Computed values

Pd4CaGe2 in P42/mnm, Ag replacing Pd (AgPd), 1 out of 16
functional: r²SCAN
lattice constant a: 7.933 Å
lattice constant c: 3.853 Å
mean distance from the doped site to its 9 nearest neighbours: 2.778 Å
change in volume per atom: 0.810 %

Ga2ZnSSe3 in P1, Au replacing Zn (AuZn), 1 out of 5
functional: HSE06
remark: doubtful: it includes the strain energy of another functional's geometry
substitution energy: 2.80 eV

Ga2Al5P4Sb3 in R3m, Sn substituting for Al (site 1 of 5), 5% Sn
functional: HSE06
calculated gap between filled and empty levels: 0.000 eV

L12 Pd3V, Fe replacing vanadium (Fe_V), 1 out of 8
functional: r²SCAN
density of states within about 0.4 eV of the Fermi level: 0.893 states/eV per atom
spin polarisation near the Fermi level: 50.16 %
largest spin moment on one atom: 3.555 μB

MnPdO4 in P-1, W substituting for Mn, 1 in 6
functional: r2SCAN+rVV10
remark: doubtful: the moment doesn't fit the electron count, so bands are partly filled on this k-mesh
net spin moment of the cell: 3.835 μB
largest spin moment on one atom: 2.641 μB

Sc4AsSbBi2 in P2/m
functional: LDA
density of states within about 0.4 eV of the Fermi level: 0.252 states/eV per atom

CoIr3(100) surface in Imm2, film thickness 4.0 Å
functional: BEEF-vdW
density of states within about 0.2 eV of the Fermi level: 1.706 states/eV per atom
spin polarisation near the Fermi level: -17.03 %
largest spin moment on one atom: 1.902 μB

ZnCdMgSe3 in P3m1
functional: r²SCAN
volume: 25.9 Å³ per atom

Pd5Ag in P4/mmm, (110) surface, 11.7 Å film
functional: optB88-vdW
remark: doubtful: it includes the strain energy of another functional's geometry
surface energy: 1.65 J/m²

In3CuAgAu(110) surface in C2/m, film thickness 4.7 Å
functional: HSE06
calculated band gap: 0.00 eV

molybdenite (moly disulfide) in P63/mmc, Ga replacing Mo (GaMo), 1 out of 8
functional: r2SCAN+rVV10
lattice constant a: 3.218 Å
lattice constant c: 12.26 Å
mean distance from the doped site to its 6 nearest neighbours: 2.439 Å
change in volume per atom: 1.390 %

MnLaCsCl6 in P312, Sb replacing Mn (SbMn), 1 out of 6
functional: GGA-PBEsol
net spin moment of the cell: 26 μB
largest spin moment on one atom: 4.440 μB

α-PbO2-type manganous fluoride, neutral interstitial H (H_i), calculated in a cell of 24 atoms
functional: DSH
calculated widest gap near the Fermi level: 6.483 eV
calculated gap between filled and empty levels: 6.483 eV
net spin moment of the cell: 1 μB
largest spin moment on one atom: 4.716 μB
experimental value: undoped MnF2 (rutile, P42/mnm): band gap 9.0 eV

AlHf3C in Cmcm
functional: GGA-PBEsol
density of states within about 0.4 eV of the Fermi level: 0.572 states/eV per atom

ordered ZnS0.25Se0.5Te0.25 in Amm2
functional: TASK
mean electron effective mass: 0.20 electron masses

Ag2CaS2(11-20) surface in P-3m1, film thickness 8.3 Å
functional: HISS
remark: doubtful: it includes the strain energy of another functional's geometry
surface energy: 0.64 J/m²